Compound, Case, Theory, Remark, Stable defect charge state q from VBM to CBM of Si [e]
interstitial Si near the interface of SiO2 on Si(001) (model 3), "1.0 Å into the amorphous SiO2 from interface 1, bonded to 3 O at charge +2, bonded to 1 H + 3 Si at charge 0", HISS, one site in one model; shallow levels aren't counted; includes a wider rearrangement of the stack; the defect moves or rebonds away from this site, 0.00